CHCHC(ads) on O-precovered Ru(0001) with an O areal density of 9.8 × 10^14 cm⁻², 1.02 nm² surface supercell; rev-vdW-DF2; d(C_ads–Ru_surf), shortest: 1.98 angstrom; longest intra-adsorbate C-C bond length: 1.43 angstrom; intramolecular C–H bond length of the adsorbed species: 1.10 angstrom